DFT results

We ran TPSS on Ta4ReMo2Ir in Pmmm and found that its density of states N(E) averaged over approximately E_F ± 0.4 eV is 0.468 states/eV per atom.
When silver substituting for magnesium (AgMg) (next to 6 Mg and 8 Y) in Mg3Y4Ga in P4/mmm (1-in-12 replacement) is calculated with r2SCAN+D3(BJ), the density of states N(E) averaged over approximately E_F ± 0.4 eV is 0.810 states/eV per atom.
When the neutral oxygen vacancy (VO) (next to 1 Hf, 1 Ti and 1 W) in Hf2WTiO8 in C2 (cell size N_atoms = 36) is calculated with r2SCAN+D3(BJ), the density of states N(E) averaged over approximately E_F ± 0.4 eV is 0.228 states/eV per atom, the spin polarisation in the vicinity of the Fermi level is 77.67 %, the net magnetic moment of the simulation cell (spin only) is 5.991 μ_B and the max. atomic spin moment m_s is 0.955 μ_B.
We ran PBEsol on chlorine substituting for oxygen (ClO) (site 2 of 3) in Ba2Ir3O8 in C2/m (1-in-16 replacement) (remark: doubtful: the average over energy may be far from the value at the Fermi level itself, and can even change the other way) and found that its density of states N(E) averaged over approximately E_F ± 0.4 eV is 0.410 states/eV per atom.
When HfFe6Zn6 in C2/m is calculated with HISS, the density of states N(E) averaged over approximately E_F ± 0.4 eV is 0.316 states/eV per atom, the spin polarisation in the vicinity of the Fermi level is -0.56 % and the max. atomic spin moment m_s is 3.100 μ_B.
We ran optB88-vdW on ordered WSnTe1.5S2.5 in P1 (remark: doubtful: the cells may differ in a second way, such as a distortion that only some of them made, so their differences needn't come from the stated change) and found that its density of states N(E) averaged over approximately E_F ± 0.4 eV is 0.478 states/eV per atom.
We ran r2SCAN+SOC on Pb substituting for Al in IrCuAl2 in Fm-3m (1 in 16) and found that its density of states N(E) averaged over approximately E_F ± 0.4 eV is 0.357 states/eV per atom.
We ran optB88-vdW on bismuth substituting for platinum (BiPt) in FeSi-type PtAl (1-in-16 replacement) and found that its density of states N(E) averaged over approximately E_F ± 0.4 eV is 0.242 states/eV per atom.
We ran PBEsol on Ba2HfFeO6 in Fm-3m and found that its density of states N(E) averaged over approximately E_F ± 0.4 eV is 0.333 states/eV per atom, its spin polarisation in the vicinity of the Fermi level is -94.20 % and its max. atomic spin moment m_s is 1.607 μ_B.
When arsenic substituting for silicon (AsSi) in La2PdSi3 in P6/mmm (1-in-12 replacement) is calculated with PBEsol, the density of states N(E) averaged over approximately E_F ± 0.4 eV is 0.424 states/eV per atom.
When chlorine substituting for selenium (ClSe) (next to 3 Ag and 1 In) in silver indium selenide in P3m1 (1-in-18 replacement) is calculated with PBEsol, the density of states N(E) averaged over approximately E_F ± 0.4 eV is 0.195 states/eV per atom.
When the neutral tantalum vacancy (VTa) (site 1 of 4) in Ta5MoN6 in P-6 (cell size N_atoms = 36) is calculated with PBEsol, the density of states N(E) averaged over approximately E_F ± 0.4 eV is 0.195 states/eV per atom.
When lead substituting for indium (PbIn) in Zr5In2Sn in I4/mcm (1-in-8 replacement) is calculated with r²SCAN, the density of states N(E) averaged over approximately E_F ± 0.4 eV is 1.035 states/eV per atom.
We ran MVS on neutral palladium on the magnesium site (PdMg) in MgPt4PdSb in P4/mmm (cell size N_atoms = 28) and found that its density of states N(E) averaged over approximately E_F ± 0.4 eV is 0.477 states/eV per atom.
We ran PBEsol on the neutral palladium vacancy (VPd) (next to 2 Nb, 8 Pd and 2 Zn) in NbPd6Zn in P4/mmm (cell size N_atoms = 32) and found that its density of states N(E) averaged over approximately E_F ± 0.4 eV is 0.487 states/eV per atom.
When Ti3B4 in C2/m is calculated with HSE06, the density of states N(E) averaged over approximately E_F ± 0.4 eV is 0.248 states/eV per atom.
We ran LDA on aluminum substituting for manganese (AlMn) in manganese ditelluride in P-3m1 (1-in-9 replacement) and found that its density of states N(E) averaged over approximately E_F ± 0.4 eV is 0.611 states/eV per atom, its spin polarisation in the vicinity of the Fermi level is 2.02 %, its net magnetic moment of the simulation cell (spin only) is 23.86 μ_B and its max. atomic spin moment m_s is 3.339 μ_B.
When ruthenium substituting for rhodium (RuRh) (next to 12 Rh) in YRh7 in Fm-3m (1-in-28 replacement) is calculated with SOGGA, the density of states N(E) averaged over approximately E_F ± 0.4 eV is 0.971 states/eV per atom.
We ran rVV10 on ScMo2In4 in I4/mmm and found that its density of states N(E) averaged over approximately E_F ± 0.4 eV is 0.614 states/eV per atom.
When ordered TaW0.5Mo1.5N2 in P4mm is calculated with HSE06, the density of states N(E) averaged over approximately E_F ± 0.4 eV is 0.224 states/eV per atom.
When NiCu3Al6 in P3m1 is calculated with r²SCAN, the density of states N(E) averaged over approximately E_F ± 0.4 eV is 0.230 states/eV per atom.
When Pd3Au4 in Immm is calculated with TM, the density of states N(E) averaged over approximately E_F ± 0.4 eV is 0.709 states/eV per atom.
When neutral copper on the aluminum site (CuAl) in CuAlGe in F-43m (cell size N_atoms = 24) is calculated with optB86b-vdW, the density of states N(E) averaged over approximately E_F ± 0.4 eV is 0.289 states/eV per atom.
When nickel substituting for iridium (NiIr) in HfIrAl2 in Cmcm (1-in-8 replacement) is calculated with r²SCAN, the density of states N(E) averaged over approximately E_F ± 0.4 eV is 0.390 states/eV per atom.
We ran BEEF-vdW on gold substituting for rhodium (AuRh) in ScTiRh in P4/nmm (1-in-8 replacement) and found that its density of states N(E) averaged over approximately E_F ± 0.4 eV is 1.089 states/eV per atom.
When Nb6CN5 in P-6m2 is calculated with PBEsol, the density of states N(E) averaged over approximately E_F ± 0.4 eV is 0.297 states/eV per atom.
We ran PBEsol on KLaTa2O6 in Fm-3m and found that its density of states N(E) averaged over approximately E_F ± 0.4 eV is 0.297 states/eV per atom.
When lead substituting for ruthenium (PbRu) in CsCl-type TiRu (dopant: Pb, 25%) is calculated with r²SCAN, the density of states N(E) averaged over approximately E_F ± 0.4 eV is 0.826 states/eV per atom.
When rhodium substituting for niobium (RhNb) in Nb3S4 in P63/m (1-in-12 replacement) is calculated with BEEF-vdW, the density of states N(E) averaged over approximately E_F ± 0.4 eV is 0.440 states/eV per atom.
When Ti8C4NO3 in R-3m is calculated with r2SCAN+D3(BJ), the density of states N(E) averaged over approximately E_F ± 0.4 eV is 0.374 states/eV per atom.
We ran PBEsol on neutral nickel on the hafnium site (NiHf) in Hf2CoNi3Si4 in P-4m2 (cell size N_atoms = 40) and found that its density of states N(E) averaged over approximately E_F ± 0.4 eV is 0.616 states/eV per atom, its net magnetic moment of the simulation cell (spin only) is 0.000 μ_B and its max. atomic spin moment m_s is 0.000 μ_B.
When germanium substituting for bismuth (GeBi) in Ni5GaBi in P4/mmm (1-in-4 replacement) is calculated with r²SCAN, the density of states N(E) averaged over approximately E_F ± 0.4 eV is 0.694 states/eV per atom.